Calculations on a two-atom system of uncharged Rb and Hg in free space (lowest of the calculated electronic states) with scalar-relativistic r2SCAN yield an energy difference ΔE between the second-lowest and lowest electronic configurations found at a separation of 0.35 Å of 0.81 eV, an energy difference ΔE between the second-lowest and lowest electronic configurations found at a separation of 0.4 Å of 0.56 eV, an energy difference ΔE between the second-lowest and lowest electronic configurations found at a separation of 0.45 Å of 0.40 eV, an energy difference ΔE between the second-lowest and lowest electronic configurations found at a separation of 0.5 Å of 0.16 eV, an energy difference ΔE between the second-lowest and lowest electronic configurations found at a separation of 0.6 Å of 0.65 eV and an energy difference ΔE between the second-lowest and lowest electronic configurations found at a separation of 0.7 Å of 0.57 eV. With r2SCAN+rVV10, we obtain for the reaction SiMe3Cl → C3H8ClSi* + H* (by C-H scission; SiMe3Cl = chlorotrimethylsilane) on pristine Cu(111) (supercell area of 0.88 nm²) a C–H separation at the saddle point for the bond that breaks of 1.70 Å and a TS imaginary frequency (lower bound) of 1021 cm^-1. Calculations on an O atom (bonded to 1 In and 3 Zn; 3.20 Å from the defect) at an O vacancy (charge +2; the missing O was bonded to 1 In, 1 Ga and 1 Zn; nearest metals Zn at 2.4 Å, Ga at 2.7 Å, In at 2.8 Å, Zn at 3.2 Å and Zn at 3.3 Å) in amorphous In-Ga-Zn oxide (In:Ga:Zn = 5:1:6) with r2SCAN (remark: not checked against measurements; a learned potential made the glass; without the cell's charged background, about 0.2 eV higher per unit of positive charge; with the core hole its sign may differ) yield an initial-state contribution to the O 1s binding energy shift from the average over O atoms in the defect-free film of 0.15 eV and an O 1s binding energy shift in the initial-state approximation, relative to the same atom without the defect of -0.08 eV. Calculations on an In atom (bonded to 5 O; 2.99 Å from the defect) at interstitial H (charge -1; as a hydroxyl; nearest metals Zn at 2.4 Å, Zn at 2.5 Å, In at 2.6 Å, In at 2.8 Å and In at 3.0 Å) in amorphous In-Ga-Zn oxide (In:Ga:Zn = 2:1:1) with HSE06 on r2SCAN geometries (remark: such values missed their lab check, which had only other elements; a learned potential made the glass; metals trap two of the electrons, and in HSE06 such forms are almost never as stable as charge +1) yield a nuclear quadrupole interaction constant C_Q(¹¹⁵In) of -124 MHz.